The band of the bend of OH bonded to Si (5 modes per cell) at the reacting site before the step O-H* + SiMe3(NMe2) → O-SiMe3* + HNMe2 on OH-modified Si(111) with one Si–OH bond at every surface Si atom (1.2 nm² cell) was studied in DFT (PBEsol) (remark: not checked against measurements; an idealized termination; rough, from few k-points), where its infrared intensity (per cell, summed over both in-plane directions) equals 420 km/mol. Within DFT (PBEsol), the band of the Si-O stretch of OH bonded to Si (mixed with the bend of OH bonded to Si; motion of the slab's own bonds; 6 modes per cell) at the reacting site before the step Mo(CO)6 → Mo(CO)5* + CO on α-cristobalite SiO$_{2}$(101) slab bearing 4.9 single silanols (≡Si-OH) per square nanometer of surface (1.6 nm² cell) (remark: not checked against measurements) is found to have an infrared intensity (per cell, field normal to the surface) of 380 km/mol. The band of the antisymmetric C-H stretch of CH3 bonded to C (6 modes per cell) at the reacting site after the step SiH3(NiPr2) → SiH3* + NiPr2* on bare Mo(110) surface (1.1 nm² cell) was studied in r²SCAN+rVV10 (remark: not checked against measurements; the product may have lower forms), where its infrared intensity (per cell, field normal to the surface) equals 17 km/mol. Within DFT (PBEsol), the band of the free N-H stretch of hydrogen-bonded NH2 bonded to Hf and Si (the lower in wavenumber of 2 such; one mode per cell) at the reacting site after the step N-HfCl(NH2)2* + NH3 → N-Hf(NH2)3* + HCl (earlier: HfCl4 binds at N-H and loses Cl as HCl, then NH3 replaces the grafted group's Cl with NH2, releasing HCl (twice)) on β-Si$_{3}$N$_{4}$(0001) with 6.0 NH$_{2}$/nm² and 6.0 NH/nm² (1.5 nm² cell) (remark: not checked against measurements; the product may have lower forms) is found to have an infrared intensity (per cell, field normal to the surface) of 3.3 km/mol. Within rev-vdW-DF2, the band of the Ru-O stretch of O bonded to three Ru and Ti (the higher in wavenumber of 2 such; one mode per cell) at the reacting site after the step Ti(NMe2)4 → Ti(NMe2)3* + NMe2* on Ru(0001), with a quarter layer of O in hcp hollows (2×2) (1.0 nm² cell) (remark: not checked against measurements; the product may have lower forms) is found to have an infrared intensity (per cell, field normal to the surface) of 0.0 km/mol.